Simulation summary

otherwise H-covered 4H-SiC(0001), reaction C2H2(g) → C2H2* (addition to dangling bonds; one C atom bonds to the bare site) at a bare Si atom, a neighbouring Si bears H, 0.98 nm² cell by r²SCAN+rVV10 → d_C-Si (new bond, final state) 1.88 Å
clean (001) surface of silicon with 2×1 periodicity, reaction C2H2(g) → C2H2* (addition to dangling bonds; one C atom bonds to each site) at the two atoms of one dimer (bare Si and bare Si), A = 2.36 nm² per surface cell by r²SCAN+rVV10 → length of the shorter of the two newly formed C–Si bonds in the product 1.89 Å, R_C–Si (product, longer of two bonds formed) 1.90 Å